DFT results

formula; space group; system; theory; remark; result
NbPdSi; Pnma; V substituting for Nb, 12.5% V; TM; -; DOS near E_F (about ±0.4 eV) 0.588 states/eV per atom
AuAg (100); Pmma; 11.9 Å film; EAM (force field); -; surface formation energy 0.95 J m⁻²
InCu3O2 (010); Cmce; 11.0 Å film; PBEsol; -; surface formation energy 0.18 J m⁻²
Cu10Hg4AlGa; Cmmm; -; PET-OMAD-S (machine-learned potential); -; Debye temperature Θ_D from the average sound velocity 218.4 K
TiFe4Zn; F-43m; -; r2SCAN+rVV10; doubtful; "DOS near E_F (about ±0.4 eV) 0.764 states/eV per atom; spin polarization near the Fermi level -37.63 %; maximum local spin moment 2.272 μB"
TaRuCo2 (100); I4/mmm; 5.5 Å film; LDA; -; DOS near E_F (about ±0.2 eV) 1.486 states/eV per atom
Be4ZnCd3S2Te6; Fmm2; -; r²SCAN; -; calculated E_g 1.71 eV
MgHf2C; R3m; (11-20) surface, 9.8 Å film; r²SCAN; -; "average distance from each atom to its closest neighbor 2.394 Å; film thickness t from the outermost nuclear positions 8.156 Å; shortest nearest-neighbor distance 2.097 Å"